tetragonal Ag2Cu5(101) slab [I4/mmm], slab thickness = 8.2 Å / r²SCAN / E_surf 1.51 J/m²
rhombohedral Mn5Al8 [R3m] / GGA-PBEsol / density of states N(E) averaged over approximately EF ± 0.4 eV 0.689 states/eV per atom / spin polarisation near the Fermi level -9.84 % / largest local spin magnetic moment μ_spin 0.862 μ_B
tetragonal MgZr3Co2 [P4/mmm] / GGA-PBEsol / C13 68.77 GPa / C33 125.0 GPa / C44 43.13 GPa / largest local spin magnetic moment μ_spin 0.737 μ_B / polycrystalline Poisson's ratio ν (Hill average) 0.329 / longitudinal sound velocity vl (polycrystalline) 4.747 km/s
TaPt, (110)-oriented slab, ~9 Å thick ({11-22} of the parent hexagonal lattice), outermost Pt replaced by Ni / r²SCAN / workfunction 4.32 eV
Cs2GeCl5Br [I4mm], (100) surface, 14.7 Å film / r²SCAN / E_surf 0.13 J/m²
tetragonal Ta2WMn(110) slab [P4/mmm], slab thickness = 11.0 Å / GGA-PBEsol / E_surf 3.15 J/m²
YNi4Ga2Al [R-3m], (10-10) surface, 5.8 Å film / HISS / workfunction 4.10 eV
NaLi2MoO3F3 [R3] / CHGNet 0.3.0 (machine-learned potential) / GH 18.44 GPa / isotropic Young's modulus in the Voigt–Reuss–Hill (VRH) scheme 47.81 GPa / C11 68.81 GPa / C12 30.03 GPa / C13 21.29 GPa / C33 69.59 GPa
orthorhombic SrNbO3(100) slab [Pnma], slab thickness = 8.5 Å / r²SCAN / density of states N(E) averaged over approximately EF ± 0.2 eV 0.406 states/eV per atom
tetragonal RuCoNi(100) slab [I4mm], slab thickness = 10.2 Å / HSE (remark: doubtful: it includes the strain energy of another functional's geometry) / E_surf 2.13 J/m²
Hf2Ti2VSe10, As atom occupying a Se lattice site (next to 1 Hf and 2 Ti) in a sheet, with 5% arsenic / rMS-RPBEl (remark: doubtful: the cells may differ in a second way, such as a distortion that only some of them made, so their differences needn't come from the stated change) / spin polarisation near the Fermi level 39.46 % / net μ_spin per cell 1.815 μ_B / largest local spin magnetic moment μ_spin 1.242 μ_B
orthorhombic ruthenium dinitride (RuN2) [Pnnm], H atom occupying a N lattice site, site fraction 1/16 / r²SCAN+rVV10 / density of states N(E) averaged over approximately EF ± 0.4 eV 0.469 states/eV per atom